First-principles data

Crystal & Case & Method & Remark & Result \\
\hline
3-atom Ru cluster on H-passivated Si(110) with one H per surface Si atom & lowest form found, including any reaction with the surface & r2SCAN+rVV10 & it reacts with the surface, and a lower structure may well be missing & shortest intracluster Ru–Ru distance 2.77 Å; shortest adsorbate–H(surface) distance 1.57 Å; net spin magnetization of the cluster by Hirshfeld partitioning 0.0 μB; adhesion energy relative to the free cluster frozen in its supported geometry (positive = bound) 12.38 eV \\
Ru_4 cluster on α-cristobalite SiO2(101) with 4.9 Si-CH3 groups per nm² & lowest heaped or upright form & r2SCAN+rVV10 & - & shortest intracluster Ru–Ru distance 2.22 Å; shortest adsorbate–O(surface) distance 2.32 Å; qB(cluster) 0.08 e; net spin magnetization of the cluster by Hirshfeld partitioning 0.1 μB; adhesion energy relative to the free cluster frozen in its supported geometry (positive = bound) 1.49 eV \\
a 6-atom Ru cluster on bare CoSi2(111), ending in a Si-Co-Si trilayer & lowest flat-lying form & r2SCAN+rVV10 & the flat form isn't level & shortest intracluster Ru–Ru distance 2.47 Å; shortest adsorbate–Si(surface) distance 2.31 Å; qB(cluster) -3.08 e; net spin magnetization of the cluster by Hirshfeld partitioning 3.9 μB; adhesion energy relative to the free cluster frozen in its supported geometry (positive = bound) 25.62 eV \\
adsorbed Ru cluster of size n = 5 on Ag(111) & lowest flat-lying form & r2SCAN+rVV10 & the program warned about an electronic state & shortest intracluster Ru–Ru distance 2.34 Å; shortest adsorbate–Ag(surface) distance 2.68 Å; qB(cluster) 0.15 e; net spin magnetization of the cluster by Hirshfeld partitioning 1.1 μB; adhesion energy relative to the free cluster frozen in its supported geometry (positive = bound) 8.24 eV \\